When an adatom of Se on the Se face on free-standing monolayer MoSSe (Janus 2H) is calculated with HSE (remark: not checked against measurements), the binding energy of the free neutral atom to the sheet (positive if bound) is 1.03 eV.

When an adatom of K on free-standing monolayer 2H-WS2 is calculated with rev-vdW-DF2 (remark: depends on the cell's size; not checked against measurements), the binding energy of the free neutral atom to the sheet (positive if bound) is 1.36 eV.

When an in-layer tungsten interstitial in freestanding single-layer 2H-WSe₂ biaxially compressed by 2% is calculated with r2SCAN+rVV10 (remark: the same atoms are lower as another defect; not checked against measurements), the binding energy of the free neutral atom to the sheet (positive if bound) is 1.63 eV.

When Fe interstitial within a freestanding 2H-MoTe₂ monolayer is calculated with HSE (remark: not checked against measurements), the binding energy of the free neutral atom to the sheet (positive if bound) is 1.92 eV.

When a single Pt atom adsorbed on a suspended 2H-MoS₂ monolayer is calculated with HSE (remark: not checked against measurements), the binding energy of the free neutral atom to the sheet (positive if bound) is 2.24 eV.

When a single Pt atom adsorbed on a suspended 2H-MoSe₂ monolayer is calculated with r2SCAN+rVV10 (remark: not checked against measurements), the binding energy of the free neutral atom to the sheet (positive if bound) is 2.99 eV.

We ran rev-vdW-DF2 on single Al adatom on a freestanding 1T-PtSe₂ monolayer (remark: depends on the cell's size; the same atoms are lower as another defect; not checked against measurements) and found that its binding energy of the free neutral atom to the sheet (positive if bound) is 2.34 eV.

We ran r2SCAN+rVV10 on Hf adatom on free-standing monolayer h-BN (remark: not checked against measurements) and found that its binding energy of the free neutral atom to the sheet (positive if bound) is 0.87 eV.